{"compound": "acid hydrolysis of the Si–Ge bond in the SiGe cluster model Si(GeH3)2(OH)-GeH3 by aqueous H3O⁺", "system": "1 M etchant, +3 explicit H2O, direct reaction, no adduct formed", "method": "PBE0-D3(BJ)/SMD//B3LYP-D4", "remark": "this method missed its lab check; probably too high, as the hydronium must stay beside the bond", "ΔG(separated reactants → reactant complex) at 25 °C [kJ/mol]": 23.7, "G_rel(TS1) for Si-O formation, Si-Ge scission and H transfer (T = 25 °C, separated reactants = 0) [kJ/mol]": 140.3, "ΔG(INT) relative to isolated reactants (bond cleaved, new group on central atom, T = 25 °C) [kJ/mol]": 120.3, "TS2 free energy vs. free reactants (3 H transfers, 25 °C) [kJ/mol]": 120.5, "free energy of the product complex with respect to the isolated reactants at 25 °C [kJ/mol]": -25.4}
{"compound": "Si–Si bond breaking by HF attack on Si(OH)3-Si(SiH3)3 in water (cluster model for Si)", "system": "3 additional explicit H₂O, etchant at 1 mol L⁻¹, associative reaction path", "method": "ωB97M-V/C-PCM//B3LYP-D4", "remark": "this method missed its lab check", "ΔG(separated reactants → reactant complex) at 25 °C [kJ/mol]": 21.9, "first transition-state free energy referenced to the reactants at infinite separation (silicon–fluorine bond formation, 25 °C) [kJ/mol]": 62.8, "ΔG(INT1, adduct) at 25 °C relative to separated reactants [kJ/mol]": 51.5, "G(TS2) − G(separated reactants) for the Si–Si bond-breaking step at 25 °C [kJ/mol]": 62.9, "ΔG(IM2) relative to isolated reactants (bond cleaved, new group on central atom, T = 25 °C) [kJ/mol]": 44.2, "free energy of the product complex with respect to the isolated reactants at 25 °C [kJ/mol]": -94.1}
{"compound": "Si–C bond cleavage in the low-k organosilicate cluster model Si(OSiH3)(OH)2–CH3 by two HF molecules in aqueous solution", "system": "3 additional explicit water molecules, 1 M preassociated etchant, associative pathway", "method": "r2SCAN-D4/SMD//B3LYP-D4", "remark": "this method missed its lab check", "ΔG(separated reactants → reactant complex) at 25 °C [kJ/mol]": 17.5, "free energy of activation from the separated reactants to the first transition state at 25 °C (Si–F bond formation with 2 hydrogen transfers) [kJ/mol]": 67.9, "ΔGIM relative to the sum of the isolated reactants (adduct intermediate, T = 25 °C) [kJ/mol]": 48.2, "ΔG‡ of TS2 for Si–C cleavage with 2 H transfers at 25 °C, measured from the separated reactants [kJ/mol]": 151.3, "free energy of the product complex with respect to the isolated reactants at 25 °C [kJ/mol]": -91.5}
{"compound": "HF2⁻-induced cleavage of the Si-C bond of Si(OH)3-CH2F in water (cluster model of an as-deposited or plasma-treated low-k film)", "system": "3 additional explicit H₂O, etchant at 1 mol L⁻¹, associative reaction path", "method": "PBE0-D3(BJ)/SMD//B3LYP-D4", "remark": "this method missed its lab check", "ΔG(separated reactants → reactant complex) at 25 °C [kJ/mol]": 5.2, "ΔG_TS1 referenced to the separate reactants (Si–F bond making and H transfer, T = 25 °C) [kJ/mol]": 41.9, "ΔGIM relative to the sum of the isolated reactants (adduct intermediate, T = 25 °C) [kJ/mol]": 30.9, "ΔG of TS2 vs. separated reactants (Si–C cleavage + H transfer, 25 °C) [kJ/mol]": 138.8, "free energy of the product complex with respect to the isolated reactants at 25 °C [kJ/mol]": -107.4}
{"compound": "wet-etch step in which aqueous NH2OH, reacting through its O, breaks the Si-O bond of Si(OSiH3)2F-OSiH3 (cluster model for SiO2)", "system": "3 additional explicit H₂O, etchant at 1 mol L⁻¹, associative reaction path", "method": "ωB97M-V/SMD//B3LYP-D4", "remark": "this method missed its lab check", "ΔG(separated reactants → reactant complex) at 25 °C [kJ/mol]": 24.0, "first transition-state free energy referenced to the reactants at infinite separation (silicon–oxygen bond formation, 25 °C) [kJ/mol]": 41.2, "ΔG(INT1, adduct) at 25 °C relative to separated reactants [kJ/mol]": 15.0, "G_rel of intermediate 2 (adduct, 25 °C, reference: reactants at infinite separation) [kJ/mol]": 72.7, "free energy of the product complex with respect to the isolated reactants at 25 °C [kJ/mol]": 23.4}
{"compound": "cleavage by aqueous H3PO4 of the Sn–N bond in a SnF3-NHSn(OH)3 cluster modeling the oxidized surface of tin nitride", "system": "pathway with the entering group first bound to the metal, at 1 M etchant with 3 more explicit waters", "method": "ωB97M-V/SMD//B3LYP-D4", "remark": "this method missed its lab check; includes the metal's uptake of water; the metal may hold too few waters; forms with a further bridge, which can be much lower, were left out", "ΔG(separated reactants → reactant complex) at 25 °C [kJ/mol]": -164.7, "first transition-state free energy referenced to the reactants at infinite separation (tin–oxygen bond formation, 25 °C) [kJ/mol]": -139.9, "Gibbs free energy change from the separated reactants to the bond-intact intermediate bearing a new non-water ligand on the metal center at 25 °C [kJ/mol]": -184.7, "G_rel(TS2) at 25 °C (Sn–N bond rupture, isolated reactants = 0) [kJ/mol]": -97.2, "free energy of the product complex with respect to the isolated reactants at 25 °C [kJ/mol]": -203.4}
{"compound": "H3PO4-assisted Si(OH)3-NHSi(NH2)3 + H2O reaction (aqueous Si–N cleavage, silicon nitride cluster model)", "system": "3 additional explicit H₂O, etchant at 1 mol L⁻¹, associative reaction path", "method": "PBE0-D3(BJ)/SMD//B3LYP-D4", "remark": "this method missed its lab check", "ΔG(separated reactants → reactant complex) at 25 °C [kJ/mol]": -33.8, "first transition-state free energy referenced to the reactants at infinite separation (silicon–oxygen bond formation, 25 °C) [kJ/mol]": 25.3, "ΔG(INT1, adduct) at 25 °C relative to separated reactants [kJ/mol]": 20.4, "G_rel of intermediate 2 (adduct, 25 °C, reference: reactants at infinite separation) [kJ/mol]": 32.2, "ΔG‡ for H transfer via TS3 measured from the separated reactants at 25 °C [kJ/mol]": 33.8, "ΔG(INT3, adduct) vs. separated reactants at 25 °C [kJ/mol]": 12.5}
{"compound": "aqueous oxidation of the Si-Sb bond of Si(OH)3-SbH2 (a cluster model of antimony-doped silicon) by HO2⁻", "system": "explicit solvation by 3 extra waters, 1 molar etchant, oxidation in more than one elementary step", "method": "LC-ωPBE-D3(BJ)/SMD//B3LYP-D4", "remark": "this method missed its lab check", "ΔG(separated reactants → reactant complex) at 25 °C [kJ/mol]": -16.3, "first transition-state free energy referenced to the reactants at infinite separation (silicon–oxygen bond formation, 25 °C) [kJ/mol]": 25.7, "ΔGIM relative to the sum of the isolated reactants (adduct intermediate, T = 25 °C) [kJ/mol]": 7.7, "Gibbs free energy of TS2 (Sb–O bond formation, Si–Sb and O–O bond cleavage, H transfer) relative to the separated reactants at 25 °C [kJ/mol]": 27.1, "free energy of the product complex with respect to the isolated reactants at 25 °C [kJ/mol]": -437.3}
{"compound": "titanium silicate model compound Si(OH)3-OTi(OH)3 undergoing Si–O cleavage by HF in aqueous medium", "system": "3 additional explicit H₂O, etchant at 1 mol L⁻¹, associative reaction path", "method": "r2SCAN-D4/SMD//B3LYP-D4", "remark": "this method missed its lab check; includes the metal's uptake of water; the metal may hold too few waters; forms with a further bridge, which can be much lower, were left out", "ΔG(separated reactants → reactant complex) at 25 °C [kJ/mol]": -13.7, "first transition-state free energy referenced to the reactants at infinite separation (silicon–fluorine bond formation, 25 °C) [kJ/mol]": 24.5, "ΔGIM relative to the sum of the isolated reactants (adduct intermediate, T = 25 °C) [kJ/mol]": 0.5, "G_rel(TS2) at 25 °C (Si–O bond rupture, isolated reactants = 0) [kJ/mol]": 28.8}
{"compound": "OH⁻-mediated Si–Ge bond scission in the SiGe model cluster SiH2(GeH3)-GeH3 in water", "system": "2 additional explicit H₂O, etchant at 1 mol L⁻¹, associative reaction path", "method": "LC-ωPBE-D3(BJ)/SMD//B3LYP-D4", "remark": "this method missed its lab check", "ΔG(separated reactants → reactant complex) at 25 °C [kJ/mol]": 28.1, "first transition-state free energy referenced to the reactants at infinite separation (silicon–oxygen bond formation, 25 °C) [kJ/mol]": 46.8, "ΔG(INT1, adduct) at 25 °C relative to separated reactants [kJ/mol]": 24.9, "G_rel(TS2) at 25 °C (Si–Ge bond rupture, isolated reactants = 0) [kJ/mol]": 51.3, "ΔG(IM2) relative to isolated reactants (bond cleaved, new group on central atom, T = 25 °C) [kJ/mol]": 21.1, "ΔG‡ for H transfer via TS3 measured from the separated reactants at 25 °C [kJ/mol]": 24.8}
{"compound": "oxidative reaction of H2O2 with the Si–H bond of the silicon model cluster SiH(SiH3)2–H in aqueous medium", "system": "stepwise oxidation mechanism, +1 explicit H2O, 1 M etchant", "method": "LC-ωPBE-D3(BJ)/SMD//B3LYP-D4", "remark": "this method missed its lab check", "ΔG(separated reactants → reactant complex) at 25 °C [kJ/mol]": 31.1, "first transition-state free energy referenced to the reactants at infinite separation (silicon–oxygen bond formation, 25 °C) [kJ/mol]": 149.5, "ΔGIM relative to the sum of the isolated reactants (adduct intermediate, T = 25 °C) [kJ/mol]": 143.7, "relative Gibbs energy of TS2 at 25 °C (forming H–O, breaking Si–H and O–O, separated reactants = 0) [kJ/mol]": 174.5, "free energy of the product complex with respect to the isolated reactants at 25 °C [kJ/mol]": -387.0}
{"compound": "aqueous-phase Si-N cleavage by HF + HCl in Si(OH)2F-NHSiH3 (SiN cluster model)", "system": "3 additional explicit water molecules, 1 M preassociated etchant, associative pathway", "method": "ωB97M-V/C-PCM//B3LYP-D4", "remark": "this method missed its lab check", "ΔG(separated reactants → reactant complex) at 25 °C [kJ/mol]": 18.7, "first transition-state free energy referenced to the reactants at infinite separation (silicon–fluorine bond formation, 25 °C) [kJ/mol]": 29.8, "ΔGIM relative to the sum of the isolated reactants (adduct intermediate, T = 25 °C) [kJ/mol]": -23.3, "G_rel(TS2) at 25 °C (Si–N bond rupture, isolated reactants = 0) [kJ/mol]": -12.7, "free energy of the product complex with respect to the isolated reactants at 25 °C [kJ/mol]": -72.9}
{"compound": "the aqueous oxidation of the Si-Si bond of Si(SiH3)F2-SiH3 (a cluster model of silicon) by HO2⁻", "system": "1 further explicit water, etchant at 1 mol/L, multistep oxidation", "method": "PBE0-D3(BJ)/SMD//B3LYP-D4", "remark": "this method missed its lab check; with so few waters the separated reactants lie too high, so the etchant seems too reactive", "ΔG(separated reactants → reactant complex) at 25 °C [kJ/mol]": 24.1, "ΔG(INT1, adduct) at 25 °C relative to separated reactants [kJ/mol]": 15.2, "relative Gibbs free energy of transition state 2 vs. separated reactants, Si–O bond forming and Si–O bond breaking, at 25 °C [kJ/mol]": 18.3, "relative Gibbs free energy of intermediate 2 vs. separated reactants, target bond still intact, at 25 °C [kJ/mol]": -0.7, "Gibbs energy of the third transition state relative to the separated reactants (Si-O forms and Si-O breaks, 25 °C) [kJ/mol]": 6.3, "ΔG(INT3, adduct) vs. separated reactants at 25 °C [kJ/mol]": -51.8}
{"compound": "aqueous cleavage of the Ge-O bond of Ge(GeH3)2(OH)-OGeH3 (a cluster model of germanium's native oxide) by water", "system": "extra explicit H2O: 3, medium: pure water, mechanism: direct with no adduct", "method": "ωB97M-V/C-PCM//B3LYP-D4", "remark": "this method missed its lab check", "ΔG(separated reactants → reactant complex) at 25 °C [kJ/mol]": 12.9, "Gibbs energy of activation Δ‡G at 25 °C referenced to the separated reactants (Ge–O bond making and breaking, 2 hydrogen transfers) [kJ/mol]": 97.6, "free energy of the product complex with respect to the isolated reactants at 25 °C [kJ/mol]": 27.4}
{"compound": "splitting of the silicon–oxygen bond in SiF3-OH by the joint action of H3PO4 and the H3O⁺ cation in water", "system": "3 additional explicit water molecules, 1 M preassociated etchant, associative pathway", "method": "r2SCAN-D4/SMD//B3LYP-D4", "remark": "this method missed its lab check", "ΔG(separated reactants → reactant complex) at 25 °C [kJ/mol]": 25.8, "first transition-state free energy referenced to the reactants at infinite separation (silicon–oxygen bond formation, 25 °C) [kJ/mol]": 38.1, "ΔG(INT1, adduct) at 25 °C relative to separated reactants [kJ/mol]": 13.7, "ΔG(separated reactants → TS2) at 25 °C (H transfer) [kJ/mol]": 37.2, "G_rel of intermediate 2 (adduct, 25 °C, reference: reactants at infinite separation) [kJ/mol]": 23.4, "G_rel of the 3rd TS (Si–O bond scission with H transfer, T = 25 °C, zero at isolated reactants) [kJ/mol]": 52.6}
{"compound": "Ge(OH)3-OSiH3 + H2O (aqueous Ge–O cleavage, SiGe oxide cluster model)", "system": "1 additional explicit water molecule(s), neat water, associative pathway", "method": "ωB97M-V/C-PCM//B3LYP-D4", "remark": "this method missed its lab check", "ΔG(separated reactants → reactant complex) at 25 °C [kJ/mol]": 17.4, "ΔGIM relative to the sum of the isolated reactants (adduct intermediate, T = 25 °C) [kJ/mol]": 23.8, "ΔG_TS2 (Ge-O breaking + 2 H transfers, T = 25 °C, relative to the free reactants) [kJ/mol]": 79.0, "free energy of the product complex with respect to the isolated reactants at 25 °C [kJ/mol]": 27.6}